{"compound": "strontium gold antimonide Sr2AuSb", "space_group": "Fm-3m, No. 225", "method": "r²SCAN", "remark": "with spin-orbit coupling", "energy relative to the most stable decomposition products [meV per atom]": 33}
{"compound": "ScRuGe", "space_group": "P-62m", "system": "(11-21) surface", "method": "r²SCAN", "surface energy [J m-2]": 1.80}
{"compound": "LuRuGe", "space_group": "Pnma", "method": "r²SCAN", "total magnetic moment per atom [μB/atom]": 0.00}
{"compound": "Bi6TeO12", "space_group": "R-3, No. 148", "method": "r²SCAN", "modulus of elasticity in shear [GPa]": 26, "tensile modulus [GPa]": 69}